DFT results

Crystal; Symmetry; Case; Theory; Remark; Electron effective mass m* [m₀]
Li8ZrO6; #148; -; PBE; doubtful; 1.82
SnGeSi10; #8; -; r2SCAN; -; 0.26
SnO; Pmn21; -2% biaxial strain in the (010) plane; LDA; -; 0.28
ordered ZrSn0.5Si0.5O4; #119; ε_biax = +2% in the (001) plane; PBEsol; -; 0.72
aluminium tantalate (AlTaO4); #115; -; PBEsol; doubtful; 0.79
CaPbHf2O6; #25; -; PBEsol; doubtful; 0.88
ordered Sc0.8Al0.2N; #166; -; r2SCAN; -; 0.29
ordered In0.5GaAl0.5O3; #146; ε_biax = -1% in the (0001) plane; WC; -; 0.25
Sc3InYN5; #160; -; revTPSS; -; 0.34
rock-salt potassium fluoride; -; P = 5 GPa; rSCAN; -; 0.53
SnSSe; -; 2D sheet, +1.2% uniaxial strain along the shortest lattice vector; r2SCAN; -; 0.35
ordered Hf0.25Zr0.5Ti0.25O2; #6; -; PBE+U; -; 1.16
GeC7; #215; under biaxial strain of +1% in the (001) plane, other dimensions fixed; GFN1-xTB (tight binding); -; 0.59
MgZn5O6; #156; ε_biax = +1.6% in the (10-10) plane; PBE; doubtful: the differences between the cells may be largely numerical noise or rounding; 0.17
K4AgAuBi2; #12; ε_biax = +0.5% in the (100) plane; PBE; -; 0.20
BaSrHf2O6; P4/mmm; -1.2% uniaxial strain along [001]; PBEsol; -; 0.45